Calculated properties

crystal & space group & case & theory & remark & result \\
\hline
ordered Sr$_{0.5}$Ca$_{0.5}$AuZn & P$\bar{3}$m1, #164 & (11$\bar{2}$0) surface plane, 11.3 Å thin film & HSE12s & - & electronic DOS in a window of about ±0.2 eV centered on the Fermi energy 0.479 states/eV per atom \\
ZrSn$_{4}$S$_{2}$Se$_{8}$ & Cm, #8 & freestanding sheet, 1-layer-thick film & rVV10 & - & formation enthalpy -0.41 eV/atom \\
Pt$_{2}$Cu$_{3}$ & C2/m, #12 & neutral Pt vacancy defect, Pt-rich environment, 30 atoms per supercell & r²SCAN & - & formation enthalpy 1.31 eV \\
La$_{4}$BiAs$_{2}$Se & P2/m, #10 & neutral As vacancy defect (site 1 of 2), 32 atoms per supercell, pure elements as reference & vdW-DF-cx & doubtful: it includes the strain energy of another functional's geometry & formation enthalpy 4.34 eV \\